DFT results

| formula | space group | system | method | energy relative to the unstrained cell [meV/atom] | mean in-plane stress, positive in tension [GPa] |
|---|---|---|---|---|---|
| Al2Cu2S3Te | C2 | (100) plane strained biaxially by +2.25% | r2SCAN | 5.426 | 1.841 |